Compound, Space group, System, Functional, Result
AuAsTe₄, "C2/m, #12", +0.75% uniaxial strain along [100], HSE06, density of states within about 0.2 eV of the Fermi level 0.477 states/eV per atom
Sr₂As₂O₂Se₃, "C2/m, #12", -, PBEsol, transverse speed of sound in a polycrystal 2.305 km/s; elastic Debye temperature 273.3 K
TiTaZn₂, "P4/mmm, #123", -, PBEsol, volume 15.1 Å³/atom
HgAlTlSnBr₄, "Cm, #8", -, PBEsol, mean distance from Tl to its 8 nearest neighbours 3.329 Å; mean distance from Al to its 8 nearest neighbours 3.222 Å